Calculated properties

Mo(CO)6 adsorbed on H-terminated Si(100)-(2×1) with one H per dimer atom (molecular adsorption, coverage 0.85 nm⁻²) was studied in r2SCAN+rVV10, where its smallest interatomic distance between non-bonded adsorbate Mo and surface H atoms equals 3.54 Å.

Within r2SCAN+rVV10, MoF6 adsorbed on α-cristobalite SiO2(101) with 2.4 –OSi(CH3)3 and 2.4 –OH per nm² (molecular adsorption, coverage 0.61 nm⁻²) (remark: one of several forms of this termination) is found to have a smallest interatomic distance between non-bonded adsorbate Mo and surface H atoms of 3.12 Å and a largest adsorption-induced change in Mo-F bond length of -0.007 Å.